{"formula": "LaNi2Si2", "sg": "C2/c", "xc": "DFT-r2SCAN", "net magnetic moment μ [μ_B/atom]": 0.00}
{"formula": "Ac5GeTe4", "sg": "No. 87", "xc": "DFT-PBEsol", "net magnetic moment μ [μ_B/atom]": 0.00}
{"formula": "Lu2Se", "sg": "P63/mmc", "xc": "DFT-r2SCAN", "net magnetic moment μ [μ_B/atom]": 0.41}
{"formula": "Zr2SnSi3", "sg": "No. 20", "xc": "DFT-r2SCAN", "net magnetic moment μ [μ_B/atom]": 0.00}